(1 0 0)-oriented V₈Cr surface (I4/mmm, No. 139), 8.8 Å film by PBEsol => N(E) within ~0.2 eV of EF 1.220 states/eV per atom
(1 0 0)-oriented SrPtAgGa₂ surface (P4/nmm, No. 129), 6.6 Å film by r2SCAN (remark: doubtful) => N(E) within ~0.2 eV of EF 0.446 states/eV per atom
(1 0 0)-oriented Ru₃Ga₂Al surface (Cmmm, No. 65), 8.4 Å film by OFR2 => N(E) within ~0.2 eV of EF 1.004 states/eV per atom
Ag3SF2 (Immm), (010) surface, 9.8 Å film by HSE06 => N(E) within ~0.2 eV of EF 0.213 states/eV per atom
Sr₂PtI, thin (010)-oriented layer, about 9 Å thick (on the ordered crystal's own axes), with Br for the outermost I by PBEsol => N(E) within ~0.2 eV of EF 0.447 states/eV per atom
Pb2FeBiO6 (C2/m), (010) surface, 8.5 Å film by PBEsol (remark: not the ground state) => N(E) within ~0.2 eV of EF 0.100 states/eV per atom, spin polarization ratio near the Fermi energy 34.44 %, largest atomic spin magnetic moment 3.600 Bohr magnetons
(1 0 0)-oriented NbSiSb surface (P4/nmm, No. 129), 7.3 Å film by r2SCAN+SOC => N(E) within ~0.2 eV of EF 0.581 states/eV per atom
Sc₂HfGa, thin (110)-oriented layer, about 9 Å thick (on the ordered crystal's own axes) by LDA => N(E) within ~0.2 eV of EF 1.286 states/eV per atom
MnPtCuAl, thin (110)-oriented layer, about 11 Å thick by HISS => N(E) within ~0.2 eV of EF 0.305 states/eV per atom, spin polarization ratio near the Fermi energy -9.48 %, largest atomic spin magnetic moment 4.496 Bohr magnetons
PtAg, thin (110)-oriented layer, about 8 Å thick ({100} on the underlying cubic axes), with Cd for the outermost Ag by BEEF-vdW (remark: doubtful) => N(E) within ~0.2 eV of EF 0.642 states/eV per atom
(0 0 1)-oriented Sc₂NO surface (C2/c, No. 15), 4.4 Å film by WC => N(E) within ~0.2 eV of EF 0.408 states/eV per atom
(112̄0)-oriented TiCrAlC surface (P6̄m2, No. 187), 5.8 Å film by r2SCAN => N(E) within ~0.2 eV of EF 0.549 states/eV per atom
(1 1 0)-oriented HfGe surface (Cmcm, No. 63), 10.4 Å film by r2SCAN => N(E) within ~0.2 eV of EF 0.485 states/eV per atom
Hf₃PtS₄Te₄ (P2/m, No. 10), two-dimensional structure, 1 layer by rVV10 => N(E) within ~0.2 eV of EF 0.306 states/eV per atom
CaCu₂Al, thin (112̄0)-oriented layer, about 10 Å thick, with Sn for the outermost Al by PBEsol => N(E) within ~0.2 eV of EF 0.464 states/eV per atom
AuAg4 (I4/mmm), (110) surface, 4.1 Å film by PBEsol => N(E) within ~0.2 eV of EF 0.353 states/eV per atom